Computed values

rhombohedral InGaS2 (R3m) was studied in PBE+D3(BJ), where its unit-cell parameter a equals 3.724 Å, its unit cell dimension c equals 23.70 Å, its density equals 4.353 g/cm^3 and its average nearest-neighbor distance equals 2.442 Å.

Within GLLB-SC, tetragonal Sr2HfTiO6 (I4/m) (+3.6% isotropic strain within the (001) plane) is found to have an electron band mass of 1.03 m_0.

Within PBEsol, Al4P2AsSb (Cm) (on the lattice of Ga4P2AsSb) is found to have a Debye temperature from elastic constants of 399.0 K.

Within HSE06@PBE, monoclinic HfSn2SiO8 (C2/m) is found to have a computed E_g of 3.90 eV.

Within PBEsol, tetragonal WAs2 (I4/mmm) is found to have a cell volume per atom of 17.7 Å³/atom.

cubic MgMn2Se4 (Fd-3m) was studied in r²SCAN+rVV10, where its net spin moment equals 1.14 μB/atom.

Within r2SCAN, orthorhombic GeSi2C2Sn (Imm2) (+1.5% isotropic strain within the (010) plane) is found to have a unit-cell parameter a of 3.160 Å, a lattice constant b of 11.33 Å, a unit cell dimension c of 5.048 Å, a density of 4.988 g/cm^3, an average nearest-neighbor distance of 2.053 Å and a shortest Sn nearest-neighbour distance of 2.393 Å.

Within PBEsol, cubic Ca3ZnSe4 (Pm-3m) is found to have a cell volume per atom of 23.9 Å³/atom.